Simulation summary

r2SCAN meta-GGA run on C2GaTi3 MAX phase finished: computed band gap = 0.0 eV
HSE06 hybrid DFT run on F4MnZn in Pnc2 (remark: not the ground state) finished: computed band gap = 3.8 eV